## GaRuZrSc(110) surface (No. 99), 6.9 Å thick layer
rev-vdW-DF2 results
remark: doubtful: it includes the strain energy of another functional's geometry
surface formation energy: 1.84 J/m2

## GaPtZrLi(110) surface (No. 216), 8.9 Å thick layer
hybrid DFT (HSE06) results
remark: doubtful: it includes the strain energy of another functional's geometry
surface formation energy: 1.81 J/m2

## AlMg3Sr4(110) surface (No. 123), 11.4 Å thick layer
DFT (PBEsol) results
surface formation energy: 0.58 J/m2

## Ru2SrGeAs(100) surface (No. 107), 8.5 Å thick layer
r²SCAN+rVV10 results
surface formation energy: 1.84 J/m2

## MnV3(110) surface (No. 225), 6.1 Å thick layer
BLYP results
remark: doubtful: it includes the strain energy of another functional's geometry
surface formation energy: 2.33 J/m2

## LaNb2O6 (C2/m), (010) surface, 8.1 Å film
SevenNet-0 (machine-learned potential) results
surface formation energy: 0.57 J/m2

## PdNbHf(100) surface (No. 129), 5.1 Å thick layer
DFT (PBEsol) results
surface formation energy: 2.37 J/m2

## Cu2La(110) surface (No. 141), 12.7 Å thick layer
DFT (r2SCAN) results
surface formation energy: 1.03 J/m2

## SrCsSbBr6(11-20) surface (No. 149), 15.2 Å thick layer
DFT (r2SCAN) results
surface formation energy: 0.12 J/m2

## Sc3RuPt2 (P-3m1), (10-10) surface, 3.9 Å film
GAM results
remark: doubtful: it includes the strain energy of another functional's geometry
surface formation energy: 1.72 J/m2

## RuMoWV(110) surface (No. 216), 6.5 Å thick layer
r²SCAN+SOC results
surface formation energy: 2.97 J/m2

## AlGa2Y6(10-10) surface (No. 189), 20.2 Å thick layer
HSE12s results
remark: doubtful: it includes the strain energy of another functional's geometry
surface formation energy: 0.98 J/m2

## SnCaLi(11-20) surface (No. 187), 4.9 Å thick layer
WC results
remark: doubtful: it includes the strain energy of another functional's geometry
surface formation energy: 0.80 J/m2

## CaAl2Si2-type Mg2BaAs2(11-20) surface (No. 164), 11.2 Å thick layer
DFT (r2SCAN) results
surface formation energy: 0.76 J/m2

## D0a Pt3Nb(100) surface, 4.6 Å thick layer
MS-B86bl results
remark: doubtful: it includes the strain energy of another functional's geometry
surface formation energy: 1.97 J/m2

## ZnW2Ti3(110) surface (No. 123), 6.7 Å thick layer
PET-OMat-S (machine-learned potential) results
surface formation energy: 2.06 J/m2

## CoFeSi(010) surface (No. 62), 3.7 Å thick layer
vdW-DF2 results
remark: doubtful: it includes the strain energy of another functional's geometry
surface formation energy: 1.28 J/m2

## Sn3Pd2Sr3(010) surface (No. 12), 11.7 Å thick layer
hybrid DFT (HSE06) results
remark: doubtful: it includes the strain energy of another functional's geometry
surface formation energy: 1.05 J/m2

## Y3Co2Zn (P4/mmm), (110) surface, 4.7 Å film
PET-OMat-S (machine-learned potential) results
surface formation energy: 0.92 J/m2

## In2AlSb3 (Pmmn), (010) surface, 11.7 Å film
DFT (PBEsol) results
surface formation energy: 0.42 J/m2

## Al2IrSc(001) surface (No. 63), 10.5 Å thick layer
r²SCAN+SOC results
surface formation energy: 1.70 J/m2

## GaRhLa(11-20) surface (No. 194), 4.4 Å thick layer
SOGGA results
remark: doubtful: it includes the strain energy of another functional's geometry
surface formation energy: 1.17 J/m2

## Zn6IrCa2(0001) surface (No. 164), 6.0 Å thick layer
MACE-MPA-0 (machine-learned potential) results
surface formation energy: 0.81 J/m2

## IrO2(101) surface (No. 136), 7.7 Å thick layer
DFT-LDA results
remark: doubtful: it includes the strain energy of another functional's geometry
surface formation energy: 2.23 J/m2